Relaxed structures from a DFT study of a Si vacancy near the interface of Si3N4 on Si(001)

They can include metastable forms and reference structures, such as a clean host or a free molecule. Learned potentials proposed many of the starting structures, and made any amorphous part.

A periodic cell (H18N72Si162, charge +2), relaxed in r2SCAN:
252
Lattice="11.5491 0 0 0 11.5491 0 0.5542 0.4135 28.1478" pbc="T T T"
Si 6.539 9.004 0.03
H 7.216 2.621 0.07
N 11.438 5.071 0.128
N 6.891 3.594 0.156
H 0.079 6.066 0.19
N 6.57 10.695 0.156
N 4.039 3.942 0.457
N 4.138 0.26 0.568
Si 9.68 0.547 0.747
Si 9.683 8.563 0.947
Si 9.961 4.628 1.007
Si 2.493 3.459 1.136
Si 2.534 11.546 1.224
Si 5.601 3.849 1.276
Si 2.789 7.757 1.299
Si 5.613 11.457 1.424
Si 5.172 7.899 1.545
Si 9.936 2.433 2.216
Si 2.172 5.678 2.305
Si 9.747 6.53 2.438
Si 9.51 10.33 2.411
Si 2.12 9.662 2.548
Si 5.912 1.952 2.636
Si 5.791 5.895 2.577
Si 2.255 1.822 2.711
Si 5.615 9.722 2.96
Si 11.553 9.997 3.614
Si 7.985 2.207 3.709
Si 0.27 5.958 3.654
Si 0.186 2.2 3.755
Si 7.826 6.071 3.771
Si 7.75 9.891 3.93
Si 3.869 5.909 4.024
Si 4.061 1.94 4.156
Si 3.729 9.8 4.259
Si 11.248 7.916 4.663
Si 11.608 0.285 5.131
Si 0.2 4.117 5.149
Si 7.91 4.101 5.116
Si 7.771 0.315 5.189
Si 7.763 7.911 5.203
Si 4.029 3.991 5.327
Si 3.838 0.108 5.633
Si 3.744 7.903 5.566
Si 9.701 0.241 6.502
Si 9.821 4.073 6.504
Si 9.759 7.864 6.473
Si 6.016 4.031 6.569
Si 2.085 4.232 6.602
Si 5.886 7.848 6.603
Si 5.938 0.157 6.704
Si 1.759 0.281 6.777
Si 2.471 8.456 7.664
Si 9.986 9.82 7.762
Si 9.815 2.158 7.897
Si 9.83 5.967 7.902
Si 5.975 2.13 7.974
Si 2.02 2.298 7.969
Si 5.99 5.924 7.961
Si 6.13 9.714 7.98
Si 2.171 6.112 8.108
Si 0.766 10.162 8.318
Si 4.116 9.49 9.203
Si 3.998 2.068 9.266
Si 7.922 2.122 9.296
Si 11.7 2.158 9.336
Si 0.189 5.923 9.303
Si 7.924 5.926 9.299
Si 8.101 9.706 9.287
Si 4.108 5.826 9.386
Si 0.352 11.575 10.396
Si 4.02 11.553 10.445
Si 7.974 11.681 10.549
Si 4.052 3.928 10.72
Si 7.91 4.03 10.7
Si 7.95 7.792 10.715
Si 11.736 4.042 10.79
Si 4.147 7.719 10.759
Si 0.242 7.456 11.012
Si 9.945 11.55 11.811
Si 5.981 11.656 11.808
Si 2.17 11.657 11.88
Si 2.155 4.019 12.109
Si 5.969 4.003 12.06
Si 9.813 4.017 12.1
Si 6.027 7.768 12.142
Si 9.804 7.723 12.164
Si 2.246 7.761 12.176
Si 9.904 1.939 13.18
Si 2.195 2.008 13.314
Si 5.934 2.006 13.256
Si 9.86 9.735 13.341
Si 2.118 9.814 13.33
Si 6.029 9.828 13.265
Si 2.194 5.838 13.65
Si 5.942 5.839 13.573
Si 9.84 5.825 13.641
Si 7.925 1.908 14.457
Si 11.782 1.962 14.565
Si 4.099 9.983 14.567
Si 7.914 9.703 14.665
Si 11.756 9.733 14.714
Si 4.082 2.127 14.754
Si 7.843 5.78 14.953
Si 11.806 5.875 15.014
Si 4.091 5.878 15.141
Si 7.898 11.67 15.923
Si 7.916 3.642 16.03
Si 4.156 8.188 15.978
Si 11.681 11.685 16.016
Si 4.05 0.241 16.127
Si 11.757 3.727 16.084
Si 7.81 7.826 16.143
Si 0.323 7.942 16.255
Si 4.038 3.746 16.554
H 9.647 9.756 17.109
Si 9.725 0.636 17.282
Si 9.833 3.101 17.276
Si 9.77 8.271 17.314
Si 2.39 8.661 17.4
Si 6.069 11.664 17.387
Si 2.022 11.763 17.406
Si 5.944 8.498 17.468
Si 6.215 3.165 17.629
Si 1.839 3.274 17.734
N 6.113 10.099 18.177
N 2.128 10.225 18.26
N 6.321 1.513 18.451
N 1.646 1.615 18.482
N 2.795 7.418 18.548
N 5.686 7.349 18.742
H 6.407 6.633 18.806
N 9.83 3.967 18.854
N 6.681 4.303 18.913
N 1.364 4.498 18.929
H 11.611 7.164 18.894
H 6.832 10.064 18.912
N 4.041 5.085 19.422
Si 4.203 6.818 19.409
N 11.145 9.874 19.448
Si 9.945 11.14 19.41
Si 1.377 7.318 19.542
Si 9.832 8.703 19.621
Si 8.253 4.048 19.662
Si 11.353 4.233 19.75
Si 1.259 10.132 19.797
Si 0.794 1.354 20.056
N 8.755 10.069 20.115
N 10.678 0.861 20.232
Si 6.439 1.669 20.218
Si 5.394 4.283 20.163
Si 2.496 4.876 20.257
H 10.055 1.643 20.405
N 7.84 2.613 20.619
N 1.654 8.716 20.55
N 5.117 2.688 20.672
N 0.519 2.914 20.662
N 1.767 6.313 20.815
N 1.602 11.522 20.807
H 4.001 10.23 20.885
N 9.303 7.759 20.991
N 8.41 5.045 21.069
H 6.124 8.644 21.066
N 4.176 7.16 21.184
N 10.964 5.064 21.254
N 6.002 0.558 21.508
Si 2.596 7.71 21.537
N 5.805 5.084 21.645
H 6.537 5.78 21.582
Si 8.352 9.218 21.598
Si 9.607 6.147 21.677
N 6.628 9.218 21.74
N 3.113 4.362 21.808
N 3.994 10.393 21.894
Si 11.254 3.489 22.043
Si 8.301 3.597 21.996
Si 4.886 1.798 22.14
Si 4.31 5.688 22.203
Si 2.66 11.474 22.23
Si 5.706 10.572 22.292
N 3.172 1.578 22.358
N 9.787 2.791 22.398
H 11.598 8.78 22.488
Si 2.506 3.109 22.837
H 11.013 11.613 22.797
N 11.309 7.986 23.049
N 2.417 8.084 23.119
N 0.82 3.06 23.228
N 8.967 9.556 23.23
N 9.296 6.422 23.418
N 7.991 3.832 23.714
N 5.44 2.049 23.803
Si 9.817 8.098 23.824
N 2.096 10.853 23.81
N 10.886 11.559 23.808
N 8.218 0.965 23.861
Si 9.099 2.436 23.917
N 4.231 5.949 23.907
Si 1.104 7.441 23.933
N 6.05 10.834 24.004
N 1.36 5.798 24.088
H 4.437 7.945 24.242
Si 9.226 11.103 24.174
Si 2.664 9.26 24.317
Si 6.581 0.895 24.432
N 3.082 3.539 24.375
H 0.594 5.282 24.506
Si 8.388 5.35 24.485
Si 2.83 5.214 24.734
N 4.293 8.837 24.708
Si 0.797 11.566 24.763
Si 11.968 2.774 24.851
N 7.045 6.334 24.894
Si 5.501 5.656 25.015
N 10.26 2.546 25.102
Si 4.472 2.812 25.058
N 1.396 8.448 25.33
Si 5.547 9.792 25.288
N 1.28 1.512 25.537
N 10.086 8.417 25.555
N 5.253 4.15 25.79
N 11.93 4.113 25.925
N 8.807 10.868 25.861
N 9.087 4.918 26.048
N 11.882 10.739 26.137
N 6.559 1.024 26.181
N 3.916 1.754 26.308
Si 10.287 3.76 26.275
N 6.968 8.872 26.291
Si 11.652 9.062 26.251
Si 8.807 9.253 26.342
Si 6.753 7.104 26.448
N 2.817 5.347 26.48
N 4.751 10.593 26.541
N 5.185 6.534 26.571
Si 2.3 1.744 26.928
Si 7.989 0.436 27.019
Si 5.023 0.657 26.992
H 4.003 10.068 26.974
Si 4.446 5.071 27.06
Si 1.421 4.602 27.162
H 10.255 3.4 27.706
Si 8.567 5.149 27.715
N 7.752 6.631 27.726
N 9.014 1.43 27.844
Si 11.984 11.118 27.807
N 2.05 3.205 27.948
H 2.945 8.333 28.02
N 11.586 9.291 28.029
N 2.022 11.916 27.992
H 8.355 7.37 28.081
N 8.819 9.033 28.055

A periodic cell (H18N72Si162, charge +1, net moment 1 μB), relaxed in r2SCAN:
252
Lattice="11.5491 0 0 0 11.5491 0 0.5542 0.4135 28.1478" pbc="T T T"
H 7.19 2.586 0.02
Si 6.561 8.964 0.036
N 6.861 3.558 0.078
N 11.415 5.042 0.103
N 6.562 10.653 0.136
H 0.102 6.017 0.248
N 4.033 3.953 0.475
N 4.154 0.235 0.578
Si 9.713 0.478 0.791
Si 9.928 4.582 0.981
Si 9.715 8.489 0.969
Si 2.474 3.477 1.149
Si 5.623 3.827 1.245
Si 2.546 11.536 1.239
Si 2.805 7.748 1.333
Si 5.64 11.427 1.417
Si 5.199 7.862 1.546
Si 9.961 2.393 2.214
Si 2.12 5.695 2.361
Si 9.769 6.421 2.385
Si 9.623 10.231 2.481
Si 5.97 1.929 2.6
Si 5.848 5.858 2.554
Si 2.153 9.66 2.583
Si 2.257 1.824 2.709
Si 5.694 9.693 2.945
Si 8.027 2.197 3.72
Si 0.184 6.098 3.716
Si 0.193 2.187 3.786
Si 7.87 6.073 3.778
Si 0.086 9.918 3.769
Si 3.922 5.848 3.948
Si 7.814 9.87 3.947
Si 4.117 1.958 4.08
Si 3.818 9.77 4.238
Si 0.179 4.148 5.111
Si 7.921 4.103 5.122
Si 0.162 0.263 5.185
Si 7.844 0.29 5.214
Si 0.164 7.978 5.163
Si 4.04 3.97 5.306
Si 7.808 7.923 5.252
Si 3.851 7.794 5.43
Si 3.963 0.14 5.525
Si 9.825 4.079 6.512
Si 9.8 0.244 6.574
Si 2.062 4.115 6.554
Si 6.013 4.054 6.563
Si 9.809 7.841 6.552
Si 5.892 7.86 6.622
Si 5.984 0.21 6.698
Si 1.967 0.269 6.732
Si 1.895 8.02 6.793
Si 9.556 9.804 7.78
Si 9.818 2.182 7.925
Si 2.053 2.245 7.967
Si 5.976 2.172 7.985
Si 5.953 5.944 7.97
Si 9.8 5.947 7.956
Si 2.042 5.998 7.975
Si 5.9 9.778 7.972
Si 1.807 10.008 8.252
Si 11.718 2.102 9.327
Si 4.012 2.174 9.297
Si 7.914 2.153 9.311
Si 7.875 5.94 9.317
Si 11.71 5.891 9.34
Si 4 5.973 9.298
Si 3.94 9.808 9.349
Si 7.841 9.736 9.375
Si 0.344 11.513 10.324
Si 4.073 0.209 10.612
Si 7.936 0.186 10.596
Si 11.726 4.012 10.748
Si 4.006 4.079 10.686
Si 7.887 4.056 10.721
Si 4.008 7.855 10.711
Si 11.738 7.677 10.833
Si 7.873 7.795 10.751
Si 9.947 11.54 11.798
Si 6.004 0.216 11.934
Si 2.123 11.699 11.899
Si 5.924 4.076 12.046
Si 9.811 4.022 12.087
Si 2.121 4.056 12.098
Si 9.797 7.731 12.124
Si 2.136 7.792 12.149
Si 5.92 7.82 12.107
Si 9.885 1.953 13.167
Si 2.152 2.057 13.317
Si 5.917 2.114 13.314
Si 9.832 9.727 13.321
Si 2.088 9.834 13.32
Si 5.997 9.859 13.279
Si 2.155 5.891 13.622
Si 5.891 5.897 13.565
Si 9.807 5.86 13.605
Si 7.919 1.958 14.474
Si 11.749 1.986 14.573
Si 4.062 10.003 14.568
Si 7.895 9.718 14.66
Si 11.726 9.754 14.707
Si 4.042 2.156 14.77
Si 7.82 5.807 14.926
Si 11.772 5.897 14.992
Si 4.042 5.896 15.128
Si 7.873 11.693 15.911
Si 7.903 3.685 16.043
Si 4.133 8.2 15.969
Si 11.656 11.7 16.014
Si 4.028 0.258 16.125
Si 11.734 3.757 16.082
Si 7.796 7.841 16.134
Si 11.852 7.958 16.244
Si 4.013 3.772 16.562
H 9.623 9.769 17.124
Si 9.7 0.655 17.281
Si 9.819 3.126 17.277
Si 9.755 8.282 17.31
Si 2.373 8.666 17.395
Si 6.05 11.677 17.381
Si 2.003 11.77 17.399
Si 5.927 8.507 17.454
Si 6.2 3.178 17.627
Si 1.824 3.288 17.727
N 6.098 10.109 18.167
N 2.118 10.231 18.257
N 6.305 1.521 18.45
N 1.637 1.623 18.477
N 2.785 7.422 18.545
N 5.674 7.357 18.731
H 6.398 6.645 18.795
N 9.825 3.978 18.861
N 6.673 4.31 18.918
N 1.356 4.509 18.929
H 11.601 7.168 18.898
H 6.82 10.072 18.898
N 4.037 5.086 19.423
Si 4.196 6.821 19.403
N 11.14 9.878 19.444
Si 9.937 11.143 19.405
Si 1.37 7.32 19.541
Si 9.829 8.703 19.618
Si 8.247 4.051 19.66
Si 11.35 4.237 19.752
Si 1.254 10.136 19.794
Si 0.794 1.356 20.05
N 8.754 10.069 20.121
N 10.679 0.862 20.224
Si 6.436 1.669 20.213
Si 5.39 4.285 20.168
Si 2.491 4.879 20.256
H 10.058 1.643 20.404
N 1.648 8.72 20.55
N 7.841 2.609 20.609
N 5.12 2.69 20.682
N 0.521 2.916 20.655
N 1.764 6.317 20.814
N 1.603 11.524 20.806
H 4.012 10.236 20.878
N 9.306 7.753 20.989
N 8.41 5.039 21.072
H 6.132 8.646 21.057
N 4.175 7.162 21.18
N 10.966 5.059 21.26
N 6.008 0.554 21.506
Si 2.596 7.712 21.531
N 5.802 5.088 21.647
H 6.538 5.78 21.585
Si 8.358 9.21 21.602
Si 9.609 6.142 21.678
N 6.632 9.212 21.742
N 3.112 4.362 21.807
N 4.001 10.389 21.888
Si 11.261 3.481 22.04
Si 8.31 3.584 21.988
Si 4.897 1.792 22.147
Si 4.308 5.69 22.204
Si 2.666 11.468 22.229
Si 5.713 10.567 22.294
N 3.183 1.571 22.358
N 9.795 2.773 22.381
H 11.603 8.767 22.49
Si 2.517 3.102 22.833
H 11.033 11.571 22.802
N 11.317 7.971 23.05
N 2.424 8.076 23.116
N 0.831 3.04 23.217
N 8.975 9.539 23.233
N 9.3 6.411 23.417
N 8 3.809 23.703
N 5.45 2.035 23.811
Si 9.827 8.082 23.83
N 2.108 10.84 23.808
N 10.901 11.527 23.812
N 8.23 0.944 23.858
Si 9.113 2.415 23.903
N 4.236 5.94 23.909
Si 1.115 7.428 23.932
N 6.06 10.822 24.005
N 1.37 5.786 24.083
H 4.449 7.927 24.241
Si 9.237 11.082 24.178
Si 2.677 9.247 24.317
Si 6.595 0.883 24.44
N 3.091 3.527 24.373
H 0.605 5.27 24.508
Si 8.396 5.326 24.478
Si 2.837 5.202 24.737
N 4.309 8.823 24.7
Si 11.988 2.75 24.84
Si 0.81 11.544 24.772
N 7.052 6.306 24.89
Si 5.505 5.64 25.019
N 10.28 2.516 25.077
Si 4.477 2.797 25.065
N 1.412 8.432 25.328
Si 5.562 9.775 25.29
N 1.297 1.492 25.536
N 10.104 8.398 25.558
N 5.249 4.138 25.796
N 11.945 4.093 25.903
N 8.82 10.844 25.861
N 9.104 4.883 26.023
N 11.9 10.717 26.147
N 6.58 1.01 26.188
N 3.93 1.738 26.316
Si 10.306 3.727 26.255
N 6.987 8.848 26.291
Si 11.671 9.039 26.261
Si 6.773 7.081 26.446
Si 8.828 9.231 26.355
N 2.82 5.34 26.481
N 4.757 10.581 26.532
N 5.198 6.522 26.571
Si 2.31 1.728 26.938
Si 8.005 0.4 27.031
Si 5.039 0.639 27
H 4.029 10.047 26.986
Si 4.446 5.066 27.069
Si 1.419 4.587 27.155
H 10.272 3.279 27.647
Si 8.581 5.098 27.691
N 7.785 6.596 27.704
Si 12.002 11.085 27.821
N 9.032 1.349 27.901
N 2.058 3.195 27.943
N 11.606 9.259 28.034
N 2.037 11.898 28
H 8.385 7.327 28.077
H 2.968 8.344 28.053
N 8.844 9.013 28.069

A periodic cell (H18N72Si162, charge +2), relaxed in HSE06:
252
Lattice="11.5491 0 0 0 11.5491 0 0.5542 0.4135 28.1478" pbc="T T T"
H 7.198 2.583 0.02
Si 6.551 8.955 0.016
N 6.869 3.553 0.083
N 11.423 5.021 0.121
N 6.551 10.643 0.133
H 0.073 6.009 0.219
N 4.037 3.956 0.475
N 4.148 0.233 0.576
Si 9.704 0.473 0.783
Si 9.927 4.572 0.976
Si 9.708 8.493 0.954
Si 2.482 3.473 1.14
Si 5.625 3.823 1.236
Si 2.541 11.533 1.23
Si 2.808 7.739 1.343
Si 5.631 11.417 1.407
Si 5.199 7.856 1.546
Si 9.955 2.385 2.205
Si 2.12 5.681 2.352
Si 9.769 6.418 2.372
Si 5.851 5.849 2.544
Si 9.619 10.229 2.474
Si 5.965 1.92 2.59
Si 2.155 9.656 2.58
Si 2.257 1.819 2.702
Si 5.688 9.688 2.939
Si 8.023 2.192 3.709
Si 0.183 6.088 3.702
Si 0.19 2.183 3.775
Si 7.871 6.069 3.767
Si 0.083 9.912 3.756
Si 3.924 5.835 3.932
Si 7.809 9.87 3.938
Si 4.116 1.952 4.073
Si 3.813 9.768 4.234
Si 0.176 4.143 5.101
Si 7.916 4.1 5.111
Si 0.166 7.97 5.143
Si 0.159 0.255 5.172
Si 7.836 0.289 5.204
Si 7.801 7.92 5.236
Si 4.042 3.962 5.297
Si 3.864 7.778 5.404
Si 3.961 0.134 5.523
Si 2.062 4.097 6.54
Si 9.822 4.075 6.498
Si 9.807 7.836 6.528
Si 9.796 0.259 6.56
Si 6.013 4.048 6.555
Si 5.891 7.857 6.613
Si 5.981 0.212 6.693
Si 1.958 0.268 6.722
Si 1.906 7.994 6.756
Si 9.497 9.807 7.731
Si 9.806 2.188 7.923
Si 9.774 5.947 7.938
Si 2.056 2.237 7.969
Si 5.973 2.172 7.982
Si 5.953 5.939 7.957
Si 2.07 5.983 7.954
Si 5.908 9.776 7.96
Si 1.874 9.966 8.196
Si 11.711 2.128 9.314
Si 4.013 2.171 9.297
Si 7.907 2.156 9.312
Si 7.865 5.933 9.315
Si 11.71 5.89 9.279
Si 4.009 5.964 9.296
Si 7.831 9.743 9.38
Si 3.957 9.808 9.35
Si 0.319 11.57 10.397
Si 4.074 0.209 10.613
Si 7.927 0.193 10.599
Si 4.012 4.075 10.687
Si 7.881 4.056 10.723
Si 4.027 7.848 10.7
Si 7.859 7.791 10.738
Si 11.729 4.029 10.781
Si 11.75 7.448 10.986
Si 9.921 11.562 11.823
Si 5.999 0.221 11.938
Si 2.132 11.706 11.911
Si 9.8 4.032 12.093
Si 2.134 4.054 12.108
Si 5.923 4.077 12.054
Si 5.921 7.823 12.118
Si 9.756 7.75 12.145
Si 2.187 7.796 12.18
Si 9.878 1.968 13.187
Si 2.157 2.058 13.334
Si 5.914 2.116 13.32
Si 9.833 9.749 13.344
Si 2.081 9.848 13.338
Si 5.999 9.865 13.283
Si 2.16 5.872 13.647
Si 5.891 5.899 13.57
Si 9.816 5.852 13.625
Si 7.913 1.972 14.484
Si 11.749 1.993 14.579
Si 4.065 10.008 14.573
Si 7.889 9.724 14.672
Si 11.725 9.758 14.722
Si 4.045 2.163 14.781
Si 7.814 5.82 14.937
Si 11.775 5.903 15.011
Si 4.055 5.899 15.146
Si 7.876 11.705 15.917
Si 4.131 8.207 15.975
Si 11.657 11.71 16.02
Si 4.029 0.261 16.131
Si 7.904 3.692 16.052
Si 11.735 3.757 16.092
Si 7.799 7.854 16.146
Si 11.853 7.966 16.258
Si 4.012 3.774 16.574
H 9.634 9.793 17.106
Si 9.703 0.66 17.284
Si 9.818 3.128 17.287
Si 9.759 8.306 17.317
Si 2.373 8.675 17.402
Si 6.052 11.686 17.386
Si 2.004 11.776 17.404
Si 5.923 8.516 17.461
Si 6.199 3.18 17.641
Si 1.824 3.288 17.738
N 6.107 10.117 18.16
N 2.117 10.237 18.252
N 6.303 1.53 18.451
N 1.639 1.628 18.474
N 2.781 7.422 18.537
N 5.658 7.36 18.723
H 6.392 6.665 18.811
N 9.823 3.979 18.861
N 6.669 4.311 18.922
N 1.352 4.508 18.931
H 11.601 7.181 18.877
H 6.821 10.079 18.895
N 4.031 5.085 19.417
Si 4.186 6.819 19.404
N 11.149 9.877 19.433
Si 9.949 11.142 19.406
Si 1.369 7.323 19.534
Si 9.838 8.71 19.627
Si 8.244 4.054 19.666
Si 11.346 4.235 19.756
Si 1.26 10.14 19.793
Si 0.8 1.358 20.05
N 8.771 10.07 20.123
N 10.69 0.864 20.211
Si 6.433 1.683 20.221
Si 5.385 4.288 20.173
Si 2.488 4.883 20.257
H 10.07 1.637 20.427
N 1.651 8.719 20.54
N 7.839 2.619 20.612
N 5.117 2.695 20.688
N 0.522 2.917 20.655
N 1.758 6.32 20.808
N 1.611 11.527 20.8
H 4.011 10.239 20.889
N 9.309 7.759 20.989
N 8.409 5.045 21.073
H 6.133 8.648 21.075
N 4.166 7.159 21.174
N 10.961 5.056 21.26
N 6.007 0.566 21.509
Si 2.589 7.711 21.528
N 5.797 5.094 21.643
H 6.541 5.775 21.586
Si 8.363 9.216 21.604
Si 9.609 6.146 21.683
N 6.64 9.231 21.736
N 3.111 4.367 21.803
N 4.005 10.402 21.895
Si 11.259 3.481 22.04
Si 8.316 3.59 21.99
Si 4.895 1.794 22.153
Si 4.302 5.69 22.201
Si 2.667 11.476 22.23
Si 5.716 10.578 22.296
N 3.181 1.577 22.356
N 9.795 2.769 22.375
H 11.603 8.749 22.486
Si 2.515 3.107 22.831
H 11.023 11.583 22.809
N 11.314 7.957 23.046
N 2.418 8.079 23.111
N 0.832 3.05 23.215
N 8.981 9.544 23.231
N 9.29 6.418 23.416
N 8.011 3.812 23.7
N 5.446 2.033 23.814
Si 9.825 8.085 23.824
N 2.097 10.848 23.8
N 10.892 11.54 23.817
N 8.229 0.948 23.869
Si 9.117 2.415 23.901
N 4.234 5.939 23.906
Si 1.113 7.428 23.933
N 6.064 10.823 24.007
N 1.375 5.788 24.096
Si 9.234 11.085 24.183
H 4.43 7.933 24.252
Si 2.666 9.257 24.307
Si 6.593 0.883 24.444
N 3.087 3.524 24.373
H 0.616 5.273 24.527
Si 8.397 5.327 24.478
Si 2.841 5.199 24.741
N 4.296 8.836 24.698
Si 11.994 2.758 24.839
Si 0.804 11.553 24.768
N 7.049 6.296 24.896
Si 5.499 5.638 25.017
N 10.287 2.53 25.071
Si 4.472 2.792 25.066
N 1.403 8.445 25.317
Si 5.557 9.777 25.287
N 1.295 1.495 25.536
N 10.099 8.406 25.55
N 5.238 4.138 25.793
N 11.949 4.096 25.907
N 8.81 10.843 25.862
N 9.108 4.89 26.023
N 11.895 10.725 26.142
N 6.574 1.006 26.19
Si 11.661 9.05 26.247
N 3.927 1.73 26.315
Si 10.309 3.734 26.253
N 6.983 8.842 26.291
Si 8.822 9.231 26.35
Si 6.769 7.073 26.445
N 2.82 5.336 26.485
N 4.763 10.573 26.539
N 5.194 6.517 26.566
Si 2.31 1.725 26.936
Si 5.038 0.633 26.998
H 4.018 10.046 26.971
Si 7.996 11.943 27.032
Si 4.444 5.061 27.065
Si 1.423 4.579 27.158
H 10.261 3.27 27.644
Si 8.578 5.097 27.686
N 7.776 6.592 27.711
Si 11.993 11.086 27.814
N 9.017 1.34 27.909
N 2.066 3.19 27.945
N 11.595 9.268 28.021
N 2.026 11.898 28.002
H 8.381 7.326 28.068
H 2.969 8.335 28.067
N 8.835 9.006 28.062
